With r2SCAN+rVV10, we obtain for NaCl-type AlN with 8.33% B and 8.33% Gd substitution on the cation sublattice (zero stress, one Al₄₀B₄Gd₄N₄₈ special quasirandom structure (SQS)) an effective CN of N of 4.1 and a d_mean(N), bond length of 1.894 Å.
Calculations on layered hexagonal (held flat) AlN with Be on 25% of the cation sites and Ge on 25% of the cation sites (stress-free, one quasi-random Al24Be12Ge12N48 cell) with r2SCAN+rVV10 yield an effective CN of N of 3.7 and a d_mean(N), bond length of 1.858 Å.
Calculations on rock salt GaN with Zn on 6.25% of the cation sites and W on 2.08% of the cation sites (stress-free, one quasi-random Ga44Zn3WN48 cell) with r2SCAN+rVV10 yield an effective CN of N of 5.9 and a d_mean(N), bond length of 2.107 Å.
Calculations on layered hexagonal phase of AlN containing zinc at 16.7% and zirconium at 16.7% of the cation sites, constrained to stay flat (in-plane lattice fixed to that of wurtzite (0001) at -1% biaxial strain, one Al₃₂Zn₈Zr₈N₄₈ special quasirandom structure) with r2SCAN+rVV10 yield an effective CN of N of 3.3 and a d_mean(N), bond length of 1.857 Å.
With r2SCAN+rVV10, we obtain for zinc blende GaN with Be on 25% of the cation sites and Sn on 25% of the cation sites (stress-free, one quasi-random Ga24Be12Sn12N48 cell) an effective CN of N of 3.8 and a d_mean(N), bond length of 1.931 Å.
With r2SCAN+rVV10, we obtain for NaCl-type AlN with 8.33% Sr and 8.33% Ge substitution on the cation sublattice (zero stress, one Al₄₀Sr₄Ge₄N₄₈ special quasirandom structure (SQS)) an effective CN of N of 5.3 and a d_mean(N), bond length of 2.043 Å.
Calculations on layered hexagonal (held flat) AlN with Be on 12.5% of the cation sites and Zr on 12.5% of the cation sites (stress-free, one quasi-random Al36Be6Zr6N48 cell) with r2SCAN+rVV10 yield an effective CN of N of 4.2 and a d_mean(N), bond length of 1.941 Å.
With r2SCAN+rVV10, we obtain for layered hexagonal (held flat) GaN with Sr on 25% of the cation sites and Ti on 25% of the cation sites (stress-free, one quasi-random Ga24Sr12Ti12N48 cell) an effective CN of N of 3.0 and a d_mean(N), bond length of 1.970 Å.